DFT results

* Mg₂FeH₆ (Fm3̄m, cubic): GLLB-SC calculated band gap in GLLB-SC 3.75 eV